First-principles data

With r2SCAN meta-GGA, we obtain for AlZn$_{2}$Ca$_{6}$ (No. 71) a nearest-neighbour spacing d(Zn–Zn) of 2.57 Å, a shortest Ca–Zn bond length of 3.03 Å, a shortest Zn–Al bond length of 3.21 Å and a shortest Ca–Al bond length of 3.32 Å. Calculations on YHPo (P-6m2) with r2SCAN meta-GGA yield a shortest Y–H bond length of 2.35 Å and a shortest Y–Po bond length of 3.21 Å. Calculations on SmIr2P2 (P4/nmm) with r2SCAN meta-GGA yield a shortest Ir–P bond length of 2.33 Å and a shortest Sm–P bond length of 3.10 Å. With r2SCAN meta-GGA, we obtain for InY$_{2}$Ge (No. 11) a shortest In–Ge bond length of 2.80 Å and a shortest Y–Ge bond length of 3.01 Å.